DFT results

Task: estimate the PBEsol result for GaAlInB2N5 in Cm.
Answer: harmonic average of the effective mass of holes over crystal directions 0.965 m₀, Hill shear modulus 126.9 GPa, aggregate Young's modulus Y (VRH) 320.4 GPa, frequency of the highest optical mode at Γ in the computed cell 987.3 1/cm, isotropic Poisson ratio (VRH) 0.262 and longitudinal acoustic velocity (polycrystalline average) 8.569 km s⁻¹

Q: What does HSE06 give for Mg4TeO7 in R3?
A: The harmonic average of the effective mass of holes over crystal directions is 2.583 m₀.

Q: What does r²SCAN give for TlMgRhI6 in P312?
A: The harmonic average of the effective mass of holes over crystal directions is 2.680 m₀.

Q: What does optB86b-vdW give for Sr2LaTaSe6 in R-3?
A: The harmonic average of the effective mass of holes over crystal directions is 0.352 m₀.

Task: estimate the r2SCAN+D3(BJ)-ATM result for MgZn4HgO6 in C2.
Answer: harmonic average of the effective mass of holes over crystal directions 1.034 m₀

Task: estimate the PBEsol+D3(BJ) result for Na2Ca2SbBi in P4mm (remark: doubtful).
Answer: harmonic average of the effective mass of holes over crystal directions 0.967 m₀

Q: What does r²SCAN give for Nb2Co2GaBi in I-42d (remark: doubtful)?
A: The harmonic average of the effective mass of holes over crystal directions is 0.805 m₀.

Q: What does r²SCAN give for Zn2Hg2SSe3 in P3m1 (remark: doubtful: the gap is so narrow that the bands may be inverted)?
A: The harmonic average of the effective mass of holes over crystal directions is 0.144 m₀.